Pca2_1 Hf0.5Zr0.5O2 (100) slab in vacuum (6 cation layers), P along c, Hf and Zr in alternate planes, 1×2 periodicity, bare slab, doping 1 Mg_Hf and 1 V_O per 51 Å², dopant sites in the second cation plane from the face with the lower vacuum level before doping by one-shot HSE06 on r2SCAN+rVV10 orbitals and geometries (remark: not checked against measurements) → solution energy (taking up rock-salt MgO and giving off monoclinic HfO2) 0.668 eV per Mg